Calculated properties

transition-state theory on optB88-vdW//r2SCAN+rVV10 predicts that the reaction C8H11O2Si* + H* → C6H6 + C2H6O2Si* at a full inhibitor layer of trimethoxy(phenyl)silane (bound by SiPh(OMe)3 + H* → SiC8H11O2* + CH4O; 2.5 per nm²) on OH-terminated amorphous HfO2 (6.7 OH nm⁻²) (1.19 nm² cell) (remark: r2SCAN+rVV10 missed its lab check on layers' densities and losses; one patch of a glass that a learned potential made; other bonds change too; the loss may only thin the layer; with estimated vibrations) has a base-10 logarithm of the per-site net rate in s⁻¹ at 150 °C, assuming no competing reactions of -8.0, a base-10 logarithm of the per-site net rate in s⁻¹ at 250 °C, assuming no competing reactions of -4.0, a base-10 logarithm of the per-site net rate in s⁻¹ at 350 °C, assuming no competing reactions of -1.3 and a base-10 logarithm of the per-site net rate in s⁻¹ at 450 °C, assuming no competing reactions of 0.7.

transition-state theory on r2SCAN+rVV10 gives the reaction [C7H17NO2Si]H* + Ru(EtCp)2 → [C7H17NO2Si]Ru(EtCp)* + EtCpH (Ru(EtCp)2 = bis(ethylcyclopentadienyl)ruthenium) at a full inhibitor layer of (3-aminopropyl)triethoxysilane (bound by APTES + H* → SiC7H18NO2* + C2H6O; 0.7 per nm²) on methylated amorphous SiO2 (a model of SiOCH), with 2.8 Si-CH3 and 1.4 OH per nm² (1.45 nm² cell, gas at 10 Pa) (remark: not checked against measurements; an unconfirmed saddle; one patch of a glass that a learned potential made; the separated products may be too high; the slab may have a lower form; with estimated vibrations) a base-10 logarithm of the per-site net rate in s⁻¹ at 150 °C, assuming no competing reactions of -22.3, a base-10 logarithm of the per-site net rate in s⁻¹ at 250 °C, assuming no competing reactions of -17.2 and a base-10 logarithm of the per-site net rate in s⁻¹ at 350 °C, assuming no competing reactions of -13.8.

transition-state theory on optB88-vdW//r2SCAN+rVV10 gives the reaction Mo(cht)(CO)3 → Mo(cht)(CO)2* + CO* (Mo(cht)(CO)3 = tricarbonyl(cycloheptatriene)molybdenum) at a full inhibitor layer of butylphosphonic acid (bound by BuPO3H2 → PC4H10O3* + ½ H2; 5.4 per nm²) on clean W(110) surface (1.48 nm² cell, gas at 10 Pa) (remark: not checked against measurements; a structure isn't fully relaxed; from a constrained structure, not a true saddle; the final products' energy is unknown; with estimated vibrations) a base-10 logarithm of the per-site net rate in s⁻¹ at 150 °C, assuming no competing reactions of -98.0, a base-10 logarithm of the per-site net rate in s⁻¹ at 250 °C, assuming no competing reactions of -80.1 and a base-10 logarithm of the per-site net rate in s⁻¹ at 350 °C, assuming no competing reactions of -68.0.

transition-state theory on r2SCAN+rVV10 predicts that the reaction Hf(NMe2)4 → Hf(NMe2)3* + NMe2* (Hf(NMe2)4 = tetrakis(dimethylamido)hafnium) at a full inhibitor layer of diethyl disulfide (bound by Et2S2 → 2 C2H5S*; 2.5 per nm²) on bare Ru(0001) (1.57 nm² cell, gas at 10 Pa) (remark: not checked against measurements; the inhibitors move aside, over an unknown barrier; the product can fall back, so it assumes a further step that takes 1 s; with estimated vibrations) has a base-10 logarithm of the per-site net rate in s⁻¹ at 150 °C, assuming no competing reactions of -34.5, a base-10 logarithm of the per-site net rate in s⁻¹ at 250 °C, assuming no competing reactions of -31.7 and a base-10 logarithm of the per-site net rate in s⁻¹ at 350 °C, assuming no competing reactions of -29.8.

transition-state theory on rev-vdW-DF2//r2SCAN+rVV10 predicts that the reaction C4H12NSi* → CH3* + C3H9NSi* at a full inhibitor layer of bis(dimethylamino)dimethylsilane (bound by SiMe2(NMe2)2 → SiC4H12N* + C2H6N*; 1.1 per nm²) on bare TiN(100) surface (1.78 nm² cell) (remark: r2SCAN+rVV10 missed its lab check on layers' densities and losses; faster ways of decomposing weren't searched; the product can fall back, so it assumes a further step that takes 1 s; the products may lie far above their lowest places; with estimated vibrations) has a base-10 logarithm of the per-site net rate in s⁻¹ at 150 °C, assuming no competing reactions of -17.5, a base-10 logarithm of the per-site net rate in s⁻¹ at 250 °C, assuming no competing reactions of -14.2, a base-10 logarithm of the per-site net rate in s⁻¹ at 350 °C, assuming no competing reactions of -12.0 and a base-10 logarithm of the per-site net rate in s⁻¹ at 450 °C, assuming no competing reactions of -10.4.

transition-state theory on optB88-vdW//r2SCAN+rVV10 gives the reaction HfCl4 → HfCl3* + Cl* at a full inhibitor layer of isopropanol (bound by iPrOH → C3H7O* + ½ H2; 3.4 per nm²), less one molecule per cell, on bare Cu(111) (1.48 nm² cell, gas at 10 Pa) (remark: not checked against measurements; a lower path may exist; the product can fall back, so it assumes a further step that takes 1 s; with estimated vibrations) a base-10 logarithm of the per-site net rate in s⁻¹ at 150 °C, assuming no competing reactions of -5.0, a base-10 logarithm of the per-site net rate in s⁻¹ at 250 °C, assuming no competing reactions of -6.4 and a base-10 logarithm of the per-site net rate in s⁻¹ at 350 °C, assuming no competing reactions of -7.3.